Simulation summary

orthorhombic Bi2Mg5Pt2 in Cmce; r²SCAN; imaginary part of the dielectric constant due to interband transitions at 3 eV: 9.0; imaginary part of the dielectric constant due to interband transitions at 5 eV: 4.3
monoclinic C15H16N2O5 in P2_1; r2SCAN+rVV10 shifted to the HSE06 gap; photon energy hν at the 1 per micron onset of direct absorption: 3.65 eV; theoretical absorption onset relative to the band gap: 0.01 eV; photon energy hν at the 10 per micron onset of direct absorption: 3.70 eV; direct optical absorption coefficient α at λ = 589 nm: 0.00 per μm; theoretical maximum power conversion efficiency of a 0.5 μm thick solar cell from direct absorption: 0.7 %
orthorhombic Al2CuRu in Cmme; r²SCAN; R(450 nm): 42 %; R(550 nm): 42 %; R(633 nm): 43 %; R(650 nm): 43 %
cubic Cu4InMn in F-43m; r²SCAN; G: 50.4 GPa; Young's modulus of elasticity: 133 GPa; negative ratio of transverse to axial strain: 0.32; mass density: 8.53 g/cm³; bulk modulus: 126 GPa; universal anisotropy index (5G_V/GR + KV/KR − 6): 0.16
huntite-type terbium gallium borate; r²SCAN (remark: 4f levels left out); theoretical E_gap: 5.53 eV
tetragonal AlGePt6 in P4/mmm; r²SCAN; imaginary part of the dielectric constant due to interband transitions at 3 eV: 21; imaginary part of the dielectric constant due to interband transitions at 5 eV: 6.7
NiCr3O6 in R3; r2SCAN+U; ΔEf: -2.03 eV per atom
rhombohedral BiF6Fr in R-3; r²SCAN; electron DOS effective mass: 1.2 mₑ; effective density of states for electrons at T = 300 K: 3.2e+19 cm⁻³; effective mass of a hole (m*h): 7.8 mₑ; m*_DOS,h: 16 mₑ; Nv at 300 K: 1.6e+21 cm⁻³; energy separation ΔE to the next valence band: 0.00 eV
HfTiCo2Sb2 in Pm; r²SCAN; bulk elastic modulus: 153 GPa
monoclinic TaTe4V in P2/m; r2SCAN+rVV10; C46: -0.1 GPa
TlCu(SO4)(OH) in P21/m; r2SCAN+rVV10; ΔE to next VB (same spin): 0.07 eV
monoclinic Cd3LiO4Rb in Cm; r²SCAN; main component Vzz of the EFG tensor at Rb: 5.90 ×10²¹ V/m²; η of the EFG at Rb: 0.14; magnitude of e²qQ/h at the Rb site: 19.1 MHz; highest nuclear quadrupole resonance frequency of rubidium: 9.56 MHz; main component Vzz of the EFG tensor at Li: 0.128 ×10²¹ V/m²; η of the EFG at Li: 0.94
tetragonal Pt7Zr in I4/mmm; r²SCAN; R(450 nm): 56 %; R(550 nm): 64 %; R(633 nm): 69 %; R(650 nm): 68 %
triclinic BBeNaO3 in P-1; r2SCAN shifted to the HSE06 gap; photon energy hν at the 1 per micron onset of direct absorption: 7.82 eV; theoretical absorption onset relative to the band gap: 1.17 eV; photon energy hν at the 10 per micron onset of direct absorption: 8.74 eV; direct optical absorption coefficient α at λ = 589 nm: 0.00 per μm; theoretical maximum power conversion efficiency of a 0.5 μm thick solar cell from direct absorption: 0.0 %
monoclinic C11H18F3NO3 in P2_1/m; r2SCAN+rVV10; electron DOS effective mass: 17 mₑ; effective density of states for electrons at T = 300 K: 1.8e+21 cm⁻³; gap to the next-higher conduction band: 0.00 eV; effective mass of a hole (m*h): 9.7 mₑ; m*_DOS,h: 12 mₑ; Nv at 300 K: 1e+21 cm⁻³
rhombohedral Pd3Se2 in R32; r²SCAN; G: 33.1 GPa; Young's modulus of elasticity: 89.1 GPa; negative ratio of transverse to axial strain: 0.35; mass density: 8.38 g/cm³; bulk modulus: 97.5 GPa; universal anisotropy index (5G_V/GR + KV/KR − 6): 0.64
monoclinic C4H6Cl4Cu4N4 in P2_1/c; r2SCAN+rVV10; G: 12.3 GPa; Young's modulus of elasticity: 32.9 GPa; negative ratio of transverse to axial strain: 0.33; mass density: 3.03 g/cm³; bulk modulus: 32.3 GPa; universal anisotropy index (5G_V/GR + KV/KR − 6): 0.60
orthorhombic CrMg14O16Zn in Pmmm; r2SCAN+U; electron effective mass me* along the a direction: 0.87 mₑ; c-axis electron effective mass: 11 mₑ; electron effective mass along b: 18 mₑ
hexagonal As2TiZr in P-6m2; r²SCAN; ΔEf: -1.19 eV per atom
C16H15FN2O4 in P-1; r2SCAN+rVV10; closest H–N contact distance: 1.01 Å; closest C–H contact distance: 1.08 Å; closest C–N contact distance: 1.16 Å; closest C–O contact distance: 1.20 Å; closest C–F contact distance: 1.35 Å; dNN(C–C): 1.38 Å
monoclinic IMg2Na2O6 in C2/m; HSE; theoretical minimum direct band gap: 3.78 eV
N2TeS2 in C2/m; r2SCAN+rVV10; theoretical minimum direct band gap: 1.46 eV; theoretical SOC-corrected band gap: 0.67 eV
triclinic C44H26 in P-1; r2SCAN+rVV10; C45: -1.2 GPa; C46: 2.2 GPa; C56: -0.7 GPa
orthorhombic AgCoO4Pt in Imma; r2SCAN+U; average Ag Bader charge: 0.72 e; average Co Bader charge: 1.50 e; average Pt Bader charge: 1.51 e; average O Bader charge: -0.93 e